At the DFT (LDA) level, S4 Sn1 Te1 (Pmn21, No. 31) shows a m_h* (harmonic average over directions) of 0.689 m_e. At the DFT-PBEsol level, Au1 Br4 Cu1 I2 Rb2 (Fmmm, No. 69) shows a m_h* (harmonic average over directions) of 0.237 m_e.